Simulation summary

Formula & Symmetry & System & Theory & Remark & Result \\
\hline
YSc2In2N5 & Immm & (001) biaxial strain, ε = -0.8% & PBE & - & hole mass (harmonic mean over directions) 0.480 m_e; energy relative to the unstrained cell 1.920 meV/atom; mean in-plane stress, positive in tension -3.035 GPa \\
ordered In0.25Ga0.25Al0.5P & P-4m2 & - & PW91 & - & hole mass (harmonic mean over directions) 0.263 m_e \\
AsNbO4 & Cmmm & - & PBEsol & - & hole mass (harmonic mean over directions) 1.565 m_e; shear modulus (Hill average) 79.82 GPa; Young's modulus (Hill average) 206.2 GPa; Poisson's ratio (Hill average) 0.292; longitudinal speed of sound in a polycrystal 7.085 km/s \\
BaSnZr2O6 & Pmm2 & - & PBE & doubtful & hole mass (harmonic mean over directions) 2.807 m_e \\
cesium strontium iodide (CsSrI3) & Pm-3m & - & PBE & doubtful & hole mass (harmonic mean over directions) 1.317 m_e \\
SnSiO4 & I41md & - & PBE & - & hole mass (harmonic mean over directions) 1.462 m_e \\
Sc3Ga2AlN6 & Cm & - & PBEsol & - & hole mass (harmonic mean over directions) 0.521 m_e \\
BaCaTi2O6 & P4/mmm & +1.5% biaxial strain in the (110) plane & r2SCAN & doubtful & hole mass (harmonic mean over directions) 1.247 m_e \\
scandium niobate (ScNbO4) & P-4m2 & at 4 GPa & LDA & - & hole mass (harmonic mean over directions) 1.188 m_e \\
InGaO3 & Cm & uniaxial strain ε = +2% along [001] & PBEsol & doubtful & hole mass (harmonic mean over directions) 1.775 m_e \\
Na6SiWO8 & P2 & - & LDA & doubtful & hole mass (harmonic mean over directions) 2.734 m_e \\
ordered AgTa0.5Nb0.5O3 & C2 & - & PBE & - & hole mass (harmonic mean over directions) 1.424 m_e \\
cesium bismuth molybdate (CsBiMo2O8) & P-3m1 & - & SCAN & doubtful & hole mass (harmonic mean over directions) 1.989 m_e \\
cubic perovskite YAlO3 & Pm-3m & - & PBEsol & - & hole mass (harmonic mean over directions) 0.732 m_e; shear modulus (Hill average) 146.5 GPa; Young's modulus (Hill average) 358.3 GPa; elastic constant C11 406.6 GPa; elastic constant C12 119.8 GPa \\
hafnium germanate (HfGeO4) & Pnc2 & - & LAK & - & hole mass (harmonic mean over directions) 1.701 m_e \\
MgTiGeO5 & Amm2 & - & r2SCAN+rVV10 & doubtful & hole mass (harmonic mean over directions) 1.121 m_e \\